Computed values

r²SCAN with HSE06 band edges gives a F interstitial defect in tetragonal hafnium dioxide (in the growth that favours it most, with chemical potentials relative to the elements of -2.83 eV for F) (remark: a lower state may be missing; not checked against measurements) a formation energy with Fermi level at valence band top (charge +3) of -2.53 eV, a formation energy with Fermi level at valence band top (charge +1) of 0.28 eV and a formation energy with Fermi level at valence band top (charge -1) of 4.14 eV. r²SCAN with HSE06 band edges gives vanadium (V, which isn't a vacancy) on Si's site in alpha-quartz SiO2 (space group P3221) (in the growth that favours it most, with chemical potentials relative to the elements of -4.04 eV for V and -5.2 eV for Si) (remark: an unsure finite-size correction; not checked against measurements) a formation energy with Fermi level at valence band top (charge -2) of 14.76 eV and a formation energy with Fermi level at valence band top (charge -3) of 22.65 eV. r²SCAN with HSE06 band edges + a polaron self-interaction correction predicts that Zn on Ta's site in ferroelectric LiTaO3 (space group R3c) (in the growth that favours it most, with chemical potentials relative to the elements of -2.18 eV for Zn and -8.51 eV for Ta) (remark: not checked against measurements) has a formation energy with Fermi level at valence band top (charge -2) of 8.17 eV. r²SCAN with HSE06 band edges gives a Be dopant on a B site in c-boron arsenide (in the growth that favours it most, with chemical potentials relative to the elements of -0.71 eV for Be and -0.24 eV for B) (remark: not checked against measurements) a formation energy with Fermi level at valence band top (charge -1) of 1.31 eV and a formation energy with Fermi level in mid gap of 0.39 eV. r²SCAN with HSE06 band edges gives a Ru interstitial defect in α-aluminum trifluoride (space group No. 167) (in the growth that favours it most, with chemical potentials relative to the elements of 0 eV for Ru) (remark: a lower state may be missing; not checked against measurements) a formation energy with Fermi level at valence band top (charge +1) of 1.03 eV, a formation energy with Fermi level at valence band top (charge 0) of 9.04 eV, a formation energy with Fermi level at valence band top (charge -1) of 17.49 eV, a formation energy with Fermi level at valence band top (charge -2) of 27.37 eV and a formation energy with Fermi level in mid gap of 6.29 eV. r²SCAN with HSE06 band edges + a hydrogenic model with r²SCAN's band mass gives a F dopant on an O site in cassiterite (stannic oxide) (in the growth that favours it most, with chemical potentials relative to the elements of -3.61 eV for F and -2.81 eV for O) (remark: not checked against measurements) a formation energy with Fermi level at valence band top (charge 0) of 0.35 eV. r²SCAN with HSE06 band edges gives Ga on Li's site in ferroelectric LiNbO3 (space group R3c) (in the growth that favours it most, with chemical potentials relative to the elements of -0.01 eV for Ga and -2.03 eV for Li) (remark: not checked against measurements) a formation energy with Fermi level at valence band top (charge +2) of -7.51 eV and a formation energy with Fermi level in mid gap of -2.48 eV. HSE06 predicts that a B dopant on an O site in cubic dysprosium(III) oxide (with the pure elements as reservoirs) (remark: an unsure finite-size correction; the guest's 4f shell is frozen; not checked against measurements) has a formation energy with Fermi level at valence band top (charge +5) of -7.88 eV. r²SCAN with HSE06 band edges predicts that a Co dopant on a Cu site in cuprite (dicopper oxide) (in the growth that favours it most, with chemical potentials relative to the elements of -1.34 eV for Co and 0 eV for Cu) (remark: not checked against measurements) has a formation energy with Fermi level at valence band top (charge +1) of 0.83 eV, a formation energy with Fermi level at valence band top (charge 0) of 1.62 eV and a formation energy with Fermi level in mid gap of 1.62 eV. r²SCAN+rVV10 with HSE06 band edges predicts that an As interstitial defect in rhombohedral germanium monotelluride (in the growth that favours it most, with chemical potentials relative to the elements of -0.05 eV for As) (remark: a lower state may be missing; not checked against measurements) has a formation energy with Fermi level at valence band top (charge +3) of 2.47 eV, a formation energy with Fermi level at valence band top (charge +1) of 2.15 eV, a formation energy with Fermi level at valence band top (charge 0) of 2.27 eV, a formation energy with Fermi level at valence band top (charge -1) of 2.42 eV and a formation energy with Fermi level in mid gap of 2.06 eV. HSE06 gives La on Si's site in HfSiO4 (space group I41/amd) (with the pure elements as reservoirs) (remark: a hybrid suits this metal reservoir poorly; not checked against measurements) a formation energy with Fermi level at valence band top (charge -1) of 8.24 eV. r²SCAN with HSE06 band edges gives a Ru interstitial defect in macedonite (lead titanium oxide) (in the growth that favours it most, with chemical potentials relative to the elements of 0 eV for Ru) (remark: a lower state may be missing; not checked against measurements) a formation energy with Fermi level at valence band top (charge +3) of -0.79 eV, a formation energy with Fermi level at valence band top (charge +2) of 0.15 eV, a formation energy with Fermi level at valence band top (charge +1) of 1.41 eV, a formation energy with Fermi level at valence band top (charge 0) of 2.98 eV and a formation energy with Fermi level in mid gap of 2.94 eV. r²SCAN+rVV10 with HSE06 band edges + a hydrogenic model with r²SCAN's band mass gives interstitial Cl in alpha-SnO (space group P4/nmm) (in the growth that favours it most, with chemical potentials relative to the elements of -1.82 eV for Cl) (remark: an unsure finite-size correction; a lower state may be missing; not converged with the cell's size; not checked against measurements) a formation energy with Fermi level at valence band top (charge 0) of 2.11 eV. r²SCAN with HSE06 band edges + a hydrogenic model with r²SCAN's band mass gives a Si interstitial defect in tetragonal barium titanium oxide (in the growth that favours it most, with chemical potentials relative to the elements of -0.39 eV for Si) (remark: the perfect host is probably unstable at 0 K; a lower state may be missing; not checked against measurements) a formation energy with Fermi level at valence band top (charge +3) of -4.41 eV, a formation energy with Fermi level at valence band top (charge +2) of -1.11 eV, a formation energy with Fermi level at valence band top (charge +1) of 2.19 eV and a formation energy with Fermi level at valence band top (charge 0) of 5.50 eV. r²SCAN+rVV10 with HSE06 band edges gives a Ta dopant on a Zn site in zinc-blende ZnTe (in the growth that favours it most, with chemical potentials relative to the elements of -0.09 eV for Ta and -0.43 eV for Zn) (remark: the defect may not keep this charge in a larger cell; not checked against measurements) a formation energy with Fermi level at valence band top (charge +3) of 1.26 eV. r²SCAN+rVV10 with HSE06 band edges predicts that Zr on Mo's site in 2H-MoSe2 (space group P63/mmc) (in the growth that favours it most, with chemical potentials relative to the elements of -2.45 eV for Zr and 0 eV for Mo) (remark: not checked against measurements) has a formation energy with Fermi level at valence band top (charge -1) of 1.86 eV, a formation energy with Fermi level at valence band top (charge -2) of 2.58 eV and a formation energy with Fermi level in mid gap of 1.16 eV. r²SCAN with HSE06 band edges predicts that a P interstitial defect in YAG (yttrium aluminum garnet) (space group No. 230) (in the growth that favours it most, with chemical potentials relative to the elements of 0 eV for P) (remark: a lower state may be missing; not checked against measurements) has a formation energy with Fermi level at valence band top (charge +2) of -0.44 eV, a formation energy with Fermi level at valence band top (charge +1) of 2.90 eV, a formation energy with Fermi level at valence band top (charge 0) of 7.50 eV, a formation energy with Fermi level at valence band top (charge -1) of 11.68 eV and a formation energy with Fermi level at valence band top (charge -2) of 17.68 eV. r²SCAN with HSE06 band edges predicts that a Sb dopant on a Si site in zinc-blende Ge0.5Si0.5 (in the growth that favours it most, with chemical potentials relative to the elements of 0 eV for Sb and 0 eV for Si) (remark: not checked against measurements) has a formation energy with Fermi level at valence band top (charge +1) of 0.17 eV and a formation energy with Fermi level in mid gap of 0.71 eV. r²SCAN+rVV10 with HSE06 band edges + a hydrogenic model with r²SCAN's band mass predicts that Mg on In's site in zinc-blende InAs (space group F-43m) (in the growth that favours it most, with chemical potentials relative to the elements of -1.26 eV for Mg and -0.66 eV for In) (remark: not checked against measurements) has a formation energy with Fermi level at valence band top (charge 0) of 0.84 eV. r²SCAN with HSE06 band edges gives a Ti interstitial defect in triclinic ordered Hf0.5Zr0.5O2 (space group No. 2) (an ordered alloy, in the growth that favours it most, with chemical potentials relative to the elements of -0.28 eV for Ti) (remark: a lower state may be missing; not checked against measurements) a formation energy with Fermi level at valence band top (charge +3) of -8.22 eV, a formation energy with Fermi level at valence band top (charge +2) of -5.16 eV, a formation energy with Fermi level at valence band top (charge +1) of -1.21 eV, a formation energy with Fermi level at valence band top (charge 0) of 3.37 eV and a formation energy with Fermi level in mid gap of -0.15 eV. HSE06 gives a Co interstitial defect in wurtzite beryllia (with the pure elements as reservoirs) (remark: a lower state may be missing; a hybrid suits this metal reservoir poorly; not checked against measurements) a formation energy with Fermi level at valence band top (charge -2) of 25.04 eV and a formation energy with Fermi level at valence band top (charge -3) of 33.88 eV. r²SCAN with HSE06 band edges + a polaron self-interaction correction gives an As interstitial defect in ceria (cerium(IV) oxide) (in the growth that favours it most, with chemical potentials relative to the elements of 0 eV for As) (remark: a lower state may be missing; not checked against measurements) a formation energy with Fermi level at valence band top (charge +2) of -0.17 eV. HSE06 predicts that a Cl interstitial defect in monoclinic ordered Sc0.125Al0.875N (space group No. 8) (an ordered alloy, with the pure elements as reservoirs) (remark: a lower state may be missing; not converged with the cell's size; the guest may have taken a host atom's site; not checked against measurements) has a formation energy with Fermi level at valence band top (charge +3) of 0.41 eV and a formation energy with Fermi level at valence band top (charge +2) of 1.21 eV. r²SCAN+rVV10 with HSE06 band edges predicts that a Ta interstitial defect in monoclinic arsenic(III) selenide (space group No. 14) (in the growth that favours it most, with chemical potentials relative to the elements of -2.36 eV for Ta) (remark: a lower state may be missing; the defect may not keep this charge in a larger cell; not checked against measurements) has a formation energy with Fermi level at valence band top (charge -3) of 8.03 eV.